Calculated properties

BaAgAuGeSe₄ [C2] by r2SCAN+rVV10 -> mean Bader basin volume V_Bader of Ag 22.4 Å³, mean Bader basin volume V_Bader of Ba 27.9 Å³, mean Bader basin volume V_Bader of Au 26.2 Å³, mean Bader basin volume V_Bader of Ge 15.2 Å³, mean Bader basin volume V_Bader of Se 31.0 Å³
Rb₃CuBr₅ [I422] by r2SCAN+U+rVV10 -> mean Bader basin volume V_Bader of Rb 28.3 Å³, mean Bader basin volume V_Bader of Cu 14.3 Å³, mean Bader basin volume V_Bader of Br 41.0 Å³
SrNiPdAs₂ [I4/mmm] by r2SCAN -> mean Bader basin volume V_Bader of Sr 17.2 Å³, mean Bader basin volume V_Bader of Ni 13.8 Å³, mean Bader basin volume V_Bader of Pd 19.4 Å³, mean Bader basin volume V_Bader of As 20.7 Å³
DySI [Pmmn] by r2SCAN+rVV10 -> mean Bader basin volume V_Bader of Dy 16.2 Å³, mean Bader basin volume V_Bader of S 32.0 Å³, mean Bader basin volume V_Bader of I 52.9 Å³
Pb₂Pu₂O₇ [Cm] by r2SCAN+U -> mean Bader basin volume V_Bader of Pb 22.3 Å³, mean Bader basin volume V_Bader of Pu 15.2 Å³, mean Bader basin volume V_Bader of O 15.0 Å³
CsTl2U3Se8 [Cm] by r2SCAN+rVV10 -> mean Bader basin volume V_Bader of Cs 39.8 Å³, mean Bader basin volume V_Bader of Tl 37.5 Å³, mean Bader basin volume V_Bader of U 20.7 Å³, mean Bader basin volume V_Bader of Se 37.8 Å³
NiRhPd [Pmm2] by r2SCAN -> mean Bader basin volume V_Bader of Ni 11.0 Å³, mean Bader basin volume V_Bader of Rh 14.2 Å³, mean Bader basin volume V_Bader of Pd 14.8 Å³
Y₂Rh₂Al [Immm] by r2SCAN -> mean Bader basin volume V_Bader of Y 15.8 Å³, mean Bader basin volume V_Bader of Rh 28.4 Å³, mean Bader basin volume V_Bader of Al 12.0 Å³
GdTiSbO6 [P312] by r2SCAN -> mean Bader basin volume V_Bader of Gd 15.1 Å³, mean Bader basin volume V_Bader of Ti 6.8 Å³, mean Bader basin volume V_Bader of Sb 8.8 Å³, mean Bader basin volume V_Bader of O 14.1 Å³
ordered In₀.₅Ga₀.₅N [Pmc2₁] by r2SCAN -> mean Bader basin volume V_Bader of In 14.8 Å³, mean Bader basin volume V_Bader of Ga 9.7 Å³, mean Bader basin volume V_Bader of N 14.4 Å³
BaPdAg [P-6m2] by r2SCAN -> mean Bader basin volume V_Bader of Ba 27.6 Å³, mean Bader basin volume V_Bader of Pd 28.7 Å³, mean Bader basin volume V_Bader of Ag 27.0 Å³
Ba₆PtP [C2/m] by r2SCAN+rVV10 -> mean Bader basin volume V_Bader of Ba 53.8 Å³, mean Bader basin volume V_Bader of Pt 47.7 Å³, mean Bader basin volume V_Bader of P 43.8 Å³
CsNiHfS₃ [P1̄] by r2SCAN -> mean Bader basin volume V_Bader of Cs 35.5 Å³, mean Bader basin volume V_Bader of Ni 12.3 Å³, mean Bader basin volume V_Bader of Hf 12.3 Å³, mean Bader basin volume V_Bader of S 27.8 Å³
Sr₃Ag₂Sb₄ [C2/m] by r2SCAN+rVV10 -> mean Bader basin volume V_Bader of Sr 20.6 Å³, mean Bader basin volume V_Bader of Ag 22.9 Å³, mean Bader basin volume V_Bader of Sb 38.5 Å³
CaTiSeO₆ [P3̄1c] by r2SCAN -> mean Bader basin volume V_Bader of Ca 12.3 Å³, mean Bader basin volume V_Bader of Ti 6.9 Å³, mean Bader basin volume V_Bader of Se 6.2 Å³, mean Bader basin volume V_Bader of O 13.7 Å³
C₃H₉NO₃S [P2₁2₁2₁] by r2SCAN+rVV10 -> mean Bader basin volume V_Bader of C 8.6 Å³, mean Bader basin volume V_Bader of H 5.2 Å³, mean Bader basin volume V_Bader of O 17.2 Å³, mean Bader basin volume V_Bader of N 10.2 Å³, mean Bader basin volume V_Bader of S 5.0 Å³